{"formula": "CdCl2-type NiCl2", "case": "2D sheet, 1 layer", "xc": "PBE+D2", "computed band gap [eV]": 1.06, "measured": "bulk NiCl2 (R-3m): band gap = 4.7 eV"}